DFT-r2SCAN run on Hf2Ta2O9 [Ima2] finished: r2SCAN electronic dielectric constant = 5.39
DFT-r2SCAN run on Hg3GaF6 [R-3m] finished: r2SCAN electronic dielectric constant = 3.47
DFT-r2SCAN run on Li2AcInSe4 [Ama2] finished: r2SCAN electronic dielectric constant = 5.83
DFT-r2SCAN run on HgP6ON10 [C2/m] finished: r2SCAN electronic dielectric constant = 4.46